Calculated properties

gaseous OsI4, name: osmium tetraiodide by PBE0-D3(BJ)//ωB97X-D3(BJ) → electronic energy of the S = 2 state with respect to the S = 0 state 0.18 eV, E(triplet) − E(singlet) 0.29 eV